We ran LAK on r2SCAN geometries on an O atom (neighbours Ga at 1.82 Å (which has 4 O), Ga at 1.93 Å (5 O), In at 2.22 Å (2 O); 3.57 Å from the defect) at an O vacancy holding one H (charge -1; as H on metal; the missing O was bonded to 1 In and 2 Ga; nearest metals Ga at 1.8 Å, Ga at 2.0 Å, In at 2.5 Å, Zn at 3.3 Å and Ga at 3.4 Å) in In-Ga-Zn oxide (amorphous, 1:4:1 metal atomic ratio) (remark: such values missed their lab check; a learned potential made the glass; it may ionize in a larger cell; metals trap two of the electrons, and in HSE06 such forms are almost never as stable as charge +1) and found that its electric quadrupole coupling constant C_Q of the O-17 nucleus is 4.61 MHz and its electric-field-gradient (EFG) asymmetry η is 0.68.
When an O atom (bonded to 2 Ga and 1 Zn; 2.65 Å from the defect) at an O vacancy with one H 3.1 Å away (charge -1; as H on metal; the missing O was bonded to 2 Ga and 1 Zn; the metals nearest to the vacant site are In at 1.8 Å, Zn at 2.1 Å, Ga at 2.7 Å, In at 3.0 Å and Ga at 3.1 Å) in In-Ga-Zn oxide (amorphous, 1:1:2 metal atomic ratio) is calculated with HSE06 on r2SCAN geometries (remark: such values missed their lab check; a learned potential made the glass; it may ionize in a larger cell; metals trap two of the electrons, and in HSE06 such forms are almost never as stable as charge +1), the electric quadrupole coupling constant C_Q of the O-17 nucleus is -3.87 MHz.
When an O atom (bonded to 3 In; 3.76 Å from the defect) at an O vacancy holding one H (charge -1; as H on metal; the missing O was bonded to 2 In, 1 Ga and 1 Zn; nearest metals Zn at 2.0 Å, In at 2.2 Å, In at 2.3 Å, Ga at 2.5 Å and Ga at 3.3 Å) in In-Ga-Zn oxide (amorphous, 4:1:1 metal atomic ratio) is calculated with HSE06 on r2SCAN geometries (remark: such values missed their lab check; a learned potential made the glass; it may ionize in a larger cell; metals trap two of the electrons, and in HSE06 such forms are almost never as stable as charge +1), the electric quadrupole coupling constant C_Q of the O-17 nucleus is 5.46 MHz.
When an O atom (bonded to 2 In and 2 Zn; 2.77 Å from the defect) at interstitial H (charge +1; as a hydroxyl; nearest metals Ga at 2.6 Å, In at 2.7 Å, In at 2.8 Å, In at 2.9 Å and Zn at 3.3 Å) in In-Ga-Zn oxide (amorphous, 5:1:6 metal atomic ratio) is calculated with r2SCAN meta-GGA (remark: such values missed their lab check; a learned potential made the glass), the electric quadrupole coupling constant C_Q of the O-17 nucleus is 5.71 MHz and the electric-field-gradient (EFG) asymmetry η is 0.27.
When an O atom (bonded to 4 In; 3.98 Å from the defect) at an O vacancy holding two H (charge +2; as one H on metal and a hydroxyl; the missing O was bonded to 2 In and 2 Zn; nearest metals Zn at 1.9 Å, In at 2.1 Å, Zn at 2.6 Å, In at 3.0 Å and In at 3.6 Å) in amorphous ternary oxide containing indium and zinc in a mole ratio of 1 to 1 is calculated with r2SCAN meta-GGA (remark: such values missed their lab check; a learned potential made the glass; the sign means little, as η is near 1), the electric quadrupole coupling constant C_Q of the O-17 nucleus is -1.39 MHz and the electric-field-gradient (EFG) asymmetry η is 0.94.
We ran LAK on r2SCAN geometries on an O atom (bonded to 2 Ga and 1 Zn at 1.85 to 2.05 Å) in amorphous ternary oxide containing gallium and zinc in a mole ratio of 2 to 1 (quenched structure 3, no defects) (remark: such values missed their lab check; a learned potential made the glass; the sign means little, as η is near 1) and found that its electric quadrupole coupling constant C_Q of the O-17 nucleus is -4.55 MHz.
When an O atom (bonded to 2 Ga and 1 Zn at 1.84 to 1.99 Å) in In-Ga-Zn oxide (amorphous, 1:3:2 metal atomic ratio) (quenched structure 8, no defects) is calculated with r2SCAN with semicore states (remark: such values missed their lab check; a learned potential made the glass), the electric quadrupole coupling constant C_Q of the O-17 nucleus is 4.08 MHz.
When an O atom (bonded to 3 In and 1 Zn; 3.71 Å from the defect) at an O vacancy holding two H (charge 0; as two H on metals; the missing O was bonded to 3 In and 1 Zn; nearest metals In at 2.1 Å, In at 2.1 Å, Zn at 2.3 Å, In at 2.5 Å and Zn at 2.9 Å) in In-Ga-Zn oxide (amorphous, 3:1:1 metal atomic ratio) is calculated with HSE06 on r2SCAN geometries (remark: such values missed their lab check; a learned potential made the glass), the electric quadrupole coupling constant C_Q of the O-17 nucleus is -2.86 MHz.
When an O atom (bonded to 1 In, 2 Ga and 1 Zn; 2.93 Å from the defect) at an O vacancy with one H 2.9 Å away (charge -1; as H on metal; the missing O was bonded to 3 In; the metals nearest to the vacant site are In at 1.9 Å, In at 1.9 Å, In at 2.0 Å, Zn at 2.9 Å and Ga at 3.5 Å) in amorphous InGaZnO4 quenched at 3 K/ps is calculated with LAK on r2SCAN geometries (remark: such values missed their lab check; a learned potential made the glass; metals trap two of the electrons, and in HSE06 such forms are almost never as stable as charge +1; includes a lasting rearrangement of the glass), the electric quadrupole coupling constant C_Q of the O-17 nucleus is 3.20 MHz.
When an O atom (bonded to 2 In and 1 Ga; 2.14 Å from the defect) at an O vacancy (charge +2; the missing O was bonded to 2 In and 1 Ga; nearest metals Ga at 2.0 Å, In at 2.0 Å, In at 2.5 Å, In at 3.4 Å and In at 3.4 Å) in amorphous ternary oxide containing indium and gallium in a mole ratio of 2 to 1 is calculated with LAK on r2SCAN geometries (remark: such values missed their lab check; a learned potential made the glass), the electric quadrupole coupling constant C_Q of the O-17 nucleus is 5.72 MHz.
We ran r2SCAN with semicore states on an O atom (bonded to 3 Ga at 1.86 to 1.91 Å) in amorphous In-Ga oxide (In:Ga = 1:2) (defect-free, quenched sample 3) (remark: such values missed their lab check; a learned potential made the glass) and found that its electric quadrupole coupling constant C_Q of the O-17 nucleus is 4.41 MHz.
When an O atom (bonded to 2 In and 2 Zn; 3.63 Å from the defect) at interstitial H (charge +1; as a hydroxyl; nearest metals Ga at 2.3 Å, In at 2.5 Å, Ga at 2.8 Å, In at 2.9 Å and Zn at 3.0 Å) in In-Ga-Zn oxide (amorphous, 5:1:3 metal atomic ratio) is calculated with LAK on r2SCAN geometries (remark: such values missed their lab check; a learned potential made the glass; includes a lasting rearrangement of the glass), the electric quadrupole coupling constant C_Q of the O-17 nucleus is 2.72 MHz.
We ran r2SCAN meta-GGA on an O atom (bonded to 2 In, 1 Ga and 1 Zn; 3.59 Å from the defect) at interstitial H (charge -1; as a hydroxyl; nearest metals Ga at 2.6 Å, Ga at 2.6 Å, Ga at 2.8 Å, Ga at 3.4 Å and Zn at 3.4 Å) in In-Ga-Zn oxide (amorphous, 2:3:1 metal atomic ratio) (remark: such values missed their lab check; a learned potential made the glass; it may ionize in a larger cell; metals trap two of the electrons, and in HSE06 such forms are almost never as stable as charge +1) and found that its electric quadrupole coupling constant C_Q of the O-17 nucleus is -2.63 MHz and its electric-field-gradient (EFG) asymmetry η is 0.56.
We ran LAK on r2SCAN geometries on an O atom (bonded to 3 In and 1 Zn; 2.77 Å from the defect) at an O vacancy (charge +2; the missing O was bonded to 3 In; nearest metals In at 2.3 Å, In at 2.7 Å, In at 2.8 Å, Zn at 2.9 Å and Zn at 3.0 Å) in amorphous ternary oxide containing indium and zinc in a mole ratio of 2 to 1 (remark: such values missed their lab check; a learned potential made the glass; includes a lasting rearrangement of the glass) and found that its electric quadrupole coupling constant C_Q of the O-17 nucleus is 1.55 MHz.
We ran r2SCAN meta-GGA on an O atom (neighbours Ga at 1.98 Å (which has 5 O), In at 2.19 Å (4 O), In at 2.26 Å (6 O), In at 2.30 Å (5 O); 2.63 Å from the defect) at an O vacancy holding one H (charge +1; as H on metal; the missing O was bonded to 3 In and 1 Ga; nearest metals In at 2.1 Å, In at 2.1 Å, Ga at 2.4 Å, In at 2.6 Å and In at 3.6 Å) in amorphous ternary oxide containing indium and gallium in a mole ratio of 3 to 1 (remark: such values missed their lab check; a learned potential made the glass) and found that its electric quadrupole coupling constant C_Q of the O-17 nucleus is -1.47 MHz and its electric-field-gradient (EFG) asymmetry η is 0.51.
When an O atom (of a hydroxyl; neighbours Zn at 1.96 Å (which has 4 O), Zn at 2.00 Å (4 O), Zn at 2.21 Å (5 O); H at 0.976 Å; 0.98 Å from the defect) at interstitial H (charge -1; as a hydroxyl; nearest metals Zn at 2.3 Å, Zn at 2.5 Å, Zn at 2.5 Å, Zn at 2.5 Å and In at 2.8 Å) in amorphous ternary oxide containing indium and zinc in a mole ratio of 1 to 5 is calculated with r2SCAN meta-GGA (remark: such values missed their lab check; a learned potential made the glass; it may ionize in a larger cell; metals trap two of the electrons, and in HSE06 such forms are almost never as stable as charge +1; includes a lasting rearrangement of the glass), the electric quadrupole coupling constant C_Q of the O-17 nucleus is -5.57 MHz and the electric-field-gradient (EFG) asymmetry η is 0.68.
We ran LAK on r2SCAN geometries on an O atom (bonded to 1 In and 2 Ga at 1.83 to 2.17 Å) in amorphous In-Ga-Zn oxide (In:Ga:Zn = 3:2:1) (defect-free, quenched sample 7) (remark: such values missed their lab check; a learned potential made the glass) and found that its electric quadrupole coupling constant C_Q of the O-17 nucleus is 4.11 MHz.
When an O atom (bonded to 3 In and 1 Zn at 2.04 to 2.25 Å) in amorphous ternary oxide containing indium and zinc in a mole ratio of 1 to 3 (quenched structure 6, no defects) is calculated with LAK on r2SCAN geometries (remark: such values missed their lab check; a learned potential made the glass), the electric quadrupole coupling constant C_Q of the O-17 nucleus is 2.16 MHz.
When an O atom (bonded to 3 In; 3.69 Å from the defect) at interstitial H (charge +1; as a hydroxyl; nearest metals In at 2.6 Å, In at 2.7 Å, In at 3.1 Å, In at 3.3 Å and In at 3.4 Å) in In2O3 (amorphous) is calculated with HSE06 on r2SCAN geometries (remark: such values missed their lab check; a learned potential made the glass; includes a lasting rearrangement of the glass), the electric quadrupole coupling constant C_Q of the O-17 nucleus is 5.42 MHz.
When an O atom (neighbours Ga at 1.86 Å (which has 4 O), Zn at 2.08 Å (4 O), In at 2.15 Å (6 O), In at 2.42 Å (6 O); 2.62 Å from the defect) at an O vacancy holding one H (charge +1; as H on metal; the missing O was bonded to 1 In and 2 Ga; nearest metals Ga at 1.8 Å, In at 2.3 Å, Zn at 2.8 Å, Zn at 2.8 Å and Zn at 3.1 Å) in In-Ga-Zn oxide (amorphous, 1:2:1 metal atomic ratio) is calculated with HSE06 on r2SCAN geometries (remark: such values missed their lab check; a learned potential made the glass; the sign means little, as η is near 1), the electric quadrupole coupling constant C_Q of the O-17 nucleus is -3.02 MHz and the electric-field-gradient (EFG) asymmetry η is 0.94.
When an O atom (bonded to 3 In and 1 Ga; 2.88 Å from the defect) at an O vacancy with one H 3.2 Å away (charge -1; as H on metal; the missing O was bonded to 3 In and 1 Ga; the metals nearest to the vacant site are Ga at 1.7 Å, In at 1.8 Å, In at 2.5 Å, Ga at 3.6 Å and Ga at 3.7 Å) in amorphous ternary oxide containing indium and gallium in a mole ratio of 1 to 1 is calculated with LAK on r2SCAN geometries (remark: such values missed their lab check; a learned potential made the glass; metals trap two of the electrons, and in HSE06 such forms are almost never as stable as charge +1), the electric quadrupole coupling constant C_Q of the O-17 nucleus is 2.67 MHz.
When an O atom (bonded to 4 Zn at 1.95 to 2.09 Å) in amorphous In-Ga-Zn oxide (In:Ga:Zn = 1:3:6) (defect-free, quenched sample 5) is calculated with r2SCAN with semicore states (remark: such values missed their lab check; a learned potential made the glass), the electric quadrupole coupling constant C_Q of the O-17 nucleus is 1.76 MHz.
We ran r2SCAN meta-GGA on an O atom (bonded to 3 Ga; 3.21 Å from the defect) at an O vacancy (charge +2; the missing O was bonded to 3 Ga; nearest metals Ga at 1.4 Å, Ga at 2.0 Å, Ga at 2.3 Å, Ga at 2.7 Å and Ga at 3.3 Å) in Ga2O3 (amorphous) (remark: such values missed their lab check; a learned potential made the glass) and found that its electric quadrupole coupling constant C_Q of the O-17 nucleus is 4.77 MHz and its electric-field-gradient (EFG) asymmetry η is 0.82.
We ran HSE06 on r2SCAN geometries on an O atom (bonded to 3 Ga; 2.96 Å from the defect) at an O vacancy (charge +2; the missing O was bonded to 1 In and 2 Ga; nearest metals Ga at 2.2 Å, Ga at 2.4 Å, Ga at 2.8 Å, Ga at 2.8 Å and In at 2.9 Å) in amorphous In-Ga oxide (In:Ga = 1:5) (remark: such values missed their lab check; a learned potential made the glass) and found that its electric quadrupole coupling constant C_Q of the O-17 nucleus is 4.39 MHz.